Calculated properties

At the B3LYP-D4/C-PCM level, the second transition state in the aqueous cleavage of the Si-H bond of SiF3-H by water (helped by NH3) (3 further explicit waters, etchant at 1 mol/L, associative path; at this point: Si-O forms) shows a Si-H distance (bond to the leaving group) of 1.494 Å, a magnitude of the imaginary frequency of 86 cm-1, a Si-O distance (forming bond) of 2.890 Å and an angle between the forming bond and the bond to the leaving group of 79 degrees.
According to ωB97X-D3(BJ), the reactant complex of the gas-phase oxidative addition Ru(Me-amd)2(CO) + SiH2Cl2 → RuH(Me-amd)2(SiHCl2)(CO) (singlet; Me-amd: N,N'-dimethylacetamidinate) has a Si-H distance (bond that the reaction breaks) of 1.47 Å, a Si-H Mayer bond order (bond that the reaction breaks) of 0.94, a Ru-Si distance (bond that the reaction forms) of 3.21 Å, a Ru-Si Mayer bond order (bond that the reaction forms) of 0.04, a Ru-H distance (bond that the reaction forms) of 3.45 Å and a Ru-H Mayer bond order (bond that the reaction forms) of 0.00.
According to B3LYP-D4/C-PCM, the intermediate in the aqueous oxidation of the Si-H bond of Si(OSiH3)3-H (a cluster model of silicon's native oxide) by H2SO5 (3 further explicit waters, etchant at 1 mol/L, its parts already together, multistep oxidation; at this point: adduct) has a Si-H distance (bond to the leaving group) of 1.461 Å.
At the B3LYP-D4/C-PCM level, the second transition state in the aqueous cleavage of the Si-H bond of SiH2(NH2)-H (a cluster model of hydrogen-rich nitride or polysilazane) by water (3 further explicit waters, in pure water, associative path; at this point: Si-H breaks and 2 H transfers) shows a Si-H distance (bond to the leaving group) of 1.964 Å and a magnitude of the imaginary frequency of 762 cm-1.
At the B3LYP-D4/C-PCM level, the first transition state in the aqueous cleavage of the Si-H bond of SiH3-H by water (helped by NH3) (3 further explicit waters, etchant at 1 mol/L, associative path; at this point: Si-O forms and H transfer) shows a Si-H distance (bond to the leaving group) of 1.524 Å, a magnitude of the imaginary frequency of 133 cm-1, a Si-O distance (forming bond) of 2.334 Å and an angle between the forming bond and the bond to the leaving group of 178 degrees.
At the ωB97X-D3(BJ) level, the precursor complex for the gas-phase SiH(CH₃)₃ + GeH₂ → CH₃Si(CH₃)₂GeH₃ insertion (in the singlet electronic state) shows a Si-H distance (bond that the reaction breaks) of 1.56 Å, a Si-H Mayer bond order (bond that the reaction breaks) of 0.62, a Si-Ge distance (bond that the reaction forms) of 3.01 Å, a Si-Ge Mayer bond order (bond that the reaction forms) of 0.27, a Ge-H distance (bond that the reaction forms) of 1.79 Å and a Ge-H Mayer bond order (bond that the reaction forms) of 0.32.
According to B3LYP-D4/C-PCM, the transition state in the aqueous oxidation of the Si-H bond of SiH(SiH3)2-H (a cluster model of silicon) by HOCl (3 further explicit waters, etchant at 1 mol/L, one-step oxidation; at this point: Si-O forms, H-O forms, Si-H breaks, O-Cl breaks and H transfer) has a Si-H distance (bond to the leaving group) of 1.572 Å, a magnitude of the imaginary frequency of 457 cm-1, a Si-O distance (forming bond) of 1.801 Å and an angle between the forming bond and the bond to the leaving group of 63 degrees.
According to ωB97X-D3(BJ), the transition state of the gas-phase ligand exchange SiH2I2 + Si(CH3)3(N(CH3)2) → SiHI2N(CH3)2 + SiH(CH3)3 (singlet path) has a Si-H distance (forming bond) of 1.65 Å and a Si-H Mayer bond order (forming bond) of 0.50.
According to B3LYP-D4/C-PCM, the first transition state in the aqueous cleavage of the Si-H bond of Si(CH3)3-H (a cluster model of hydrogen-rich SiC or SiCO) by F⁻ (3 further explicit waters, etchant at 1 mol/L, associative path; at this point: Si-F forms) has a Si-H distance (bond to the leaving group) of 1.576 Å, a magnitude of the imaginary frequency of 102 cm-1, a Si-F distance (forming bond) of 2.148 Å and an angle between the forming bond and the bond to the leaving group of 174 degrees.
At the ωB97X-D3(BJ) level, the reactant complex of the gas-phase insertion SiH(N(CH3)2)3 + GeH2 → CH3N(CH3)Si(GeH3)(N(CH3)2)N(CH3)CH3 (in the singlet electronic state) shows a Si-H distance (bond that the reaction breaks) of 1.48 Å, a Si-H Mayer bond order (bond that the reaction breaks) of 1.00, a Si-Ge distance (bond that the reaction forms) of 3.22 Å, a Si-Ge Mayer bond order (bond that the reaction forms) of 0.08, a Ge-H distance (bond that the reaction forms) of 3.33 Å and a Ge-H Mayer bond order (bond that the reaction forms) of 0.00.
At the B3LYP-D4/C-PCM level, the intermediate in the aqueous oxidation of the Si-H bond of Si(OH)-H on an edge of a ten-atom cage cut from silicon and capped with H, as on a (100) face (a cluster model of silicon) by H2O2 with NH3 (3 further explicit waters, etchant at 1 mol/L, its parts already together, multistep oxidation; at this point: adduct) shows a Si-H distance (bond to the leaving group) of 1.484 Å.
At the ωB97X-D3(BJ) level, the reactant complex of the gas-phase oxidative addition CuCp + SiH2Cl2 → CuH(SiHCl2)Cp (in the singlet electronic state) shows a Si-H distance (bond that the reaction breaks) of 1.47 Å, a Si-H Mayer bond order (bond that the reaction breaks) of 0.94, a Cu-Si distance (bond that the reaction forms) of 2.82 Å, a Cu-Si Mayer bond order (bond that the reaction forms) of 0.12, a Cu-H distance (bond that the reaction forms) of 3.00 Å and a Cu-H Mayer bond order (bond that the reaction forms) of 0.00.
At the B3LYP-D4/C-PCM level, the intermediate in the aqueous cleavage of the Si-H bond of SiH(SiH3)2-H (a cluster model of silicon) by HF (4 further explicit waters, etchant at 1 mol/L, associative path; at this point: adduct) shows a Si-H distance (bond to the leaving group) of 1.491 Å, a Si-F distance (new bond) of 1.974 Å and an angle between the new bond and the bond to the leaving group of 84 degrees.
At the B3LYP-D4/C-PCM level, the second transition state in the aqueous cleavage of the Si-H bond of Si(SiH3)2F-H (a cluster model of silicon) by NH2O⁻ (3 further explicit waters, etchant at 1 mol/L, associative path; at this point: Si-O forms) shows a Si-H distance (bond to the leaving group) of 1.525 Å, a magnitude of the imaginary frequency of 87 cm-1, a Si-O distance (forming bond) of 2.686 Å and an angle between the forming bond and the bond to the leaving group of 71 degrees.
According to ωB97X-D3(BJ), the transition state of the gas-phase ligand exchange SiH2I2 + SiH2I2 → SiHI3 + SiH3I (singlet path) has a Si-H distance (breaking bond) of 1.59 Å, a Si-H Mayer bond order (breaking bond) of 0.48, a Si-I distance (breaking bond) of 2.75 Å, a Si-I Mayer bond order (breaking bond) of 0.63, a Si-I distance (forming bond) of 2.85 Å and a Si-I Mayer bond order (forming bond) of 0.54.